Computed values

AuIn8 in I4/mmm, No. 139 / PET-MAD-S 1.6 (machine-learned potential) (remark: without LO-TO splitting) / highest optical phonon frequency at Γ 112 cm-1
Sr2PdAg in P21/m, No. 11, O_i^{0} center, 32 atoms per supercell, pure elements as reference / SevenNet-0 (machine-learned potential) / defect formation enthalpy ΔHf -3.60 eV
Sr2P(11-20) surface in R-3m, No. 166, 8.8 Å slab / MACE-MPA-0 (machine-learned potential) / surface energy 0.57 J m⁻²
Ta2Ir2AlSb(110) surface in I-42d, No. 122, 4.3 Å slab / r2SCAN / mean nearest-neighbour (NN) spacing 2.502 Å / slab thickness between the outermost nuclei 2.917 Å / smallest interatomic separation 2.441 Å
RuIr in I41/amd / LAK / density of states within about 0.4 eV of the Fermi energy 0.923 states/eV per atom
Ba3CaRu2O9 in P63/mmc, No. 194, Mo_Ru center, 1 of 4 replaced / PBEsol (remark: not the ground state) / M_tot per cell 6 μ_B / maximum site-projected spin moment 1.129 μ_B
AgHgPS4 in Pc, No. 7, Vac_P^{0} center, 28 atoms per supercell, pure elements as reference / PBEsol+D3 (remark: doubtful: it includes the strain energy of another functional's geometry) / defect formation enthalpy ΔHf 3.68 eV
AgAl3 in P4/nmm, (100) surface, 12.9 Å film / EAM (force field) / surface energy 1.08 J m⁻²
BaSrZn2SiSn in P3m1, No. 156 / PBEsol / incompressibility 46 GPa
Nb2MoNi in P4/mmm, No. 123 / PBEsol / density of states within about 0.2 eV of the Fermi energy 0.964 states/eV per atom / mean magnitude of the group velocity on the Fermi surface 3.198 10⁵ m/s / polycrystalline shear modulus in the Voigt-Reuss-Hill approximation 63.26 GPa / E_VRH 172.9 GPa / stiffness matrix element C11 343.1 GPa / stiffness matrix element C12 175.0 GPa
NiCu(100) surface in Pnma, No. 62, 7.0 Å slab / PBEsol / density of states within about 0.2 eV of the Fermi energy 1.246 states/eV per atom / spin polarisation near the Fermi level -65.37 % / maximum site-projected spin moment 0.590 μ_B
Cd2SnGeAs4 in P-42m, No. 111 / WC (remark: doubtful: it includes the strain energy of another functional's geometry) / ΔH_mix relative to CdGeAs2 (P-4m2) and CdSnAs2 (P-4m2) 2.169 meV per atom
MgCu2In in P63/mmc, No. 194, Mg_In^{0} center, calculated in a cell of 32 atoms / r2SCAN / density of states within about 0.4 eV of the Fermi energy 0.295 states/eV per atom
cinnabar-type HgSe in P3221, Si substituting for Se, 8.33% Si / HISS (remark: doubtful) / calculated largest gap near EF 0.615 eV [expt.: undoped HgSe (F-43m): band gap = 0.0 eV (zero-gap material)]
Sn5Ge9 in Imm2, No. 44, Al_Sn center (site 3 of 5), 1 of 10 replaced / HSE06 / density of states within about 0.4 eV of the Fermi energy 0.131 states/eV per atom
LiScTi2O6 in R3, Hf substituting for Ti (6-fold site), 1 in 8 / HSE06 / calculated largest gap near EF 5.046 eV / calculated E_gap (HOMO-LUMO) 5.046 eV
V2WRh in P4/mmm, No. 123 / SevenNet-0 (machine-learned potential) / stiffness matrix element C44 53.40 GPa / Poisson's ratio (Voigt–Reuss–Hill average) 0.407 / isotropic aggregate VP 4.971 km/s / transverse wave speed cT in a polycrystalline solid 1.970 km/s / Debye temperature derived from elastic moduli 273.6 K
Eu3B2O6 in R-3c, No. 167, Vac_O^{0} center, calculated in a cell of 44 atoms / PBE0 / calculated largest gap near EF 2.981 eV / calculated E_gap (HOMO-LUMO) 2.981 eV / M_tot per cell 84 μ_B / maximum site-projected spin moment 6.845 μ_B
Ta3W3Mo(11-20) surface in R3m, No. 160, 11.3 Å slab / HSEsol / work function 4.96 eV
WMo11 in Immm, No. 71, W_Mo^{0} center (site 2 of 5), 24-atom supercell, Mo-rich conditions / r2SCAN / defect formation enthalpy ΔHf 0.03 eV
NbPd in C2/m, No. 12 / HSE06 (remark: doubtful: it includes the strain energy of another functional's geometry) / formation energy -0.32 eV per atom
U2Cu4As5(101) surface in I4/mmm, No. 139, 7.8 Å slab / PBEsol / mean nearest-neighbour (NN) spacing 2.569 Å / slab thickness between the outermost nuclei 7.142 Å / smallest interatomic separation 2.423 Å
MgCd3S3Se(010) surface in Cm, No. 8, 8.3 Å slab / r2SCAN / surface energy 0.47 J m⁻²
IrNiCu2(110) surface in P4mm, No. 99, 9.2 Å slab / SevenNet-l3i5 (machine-learned potential) / surface energy 1.91 J m⁻²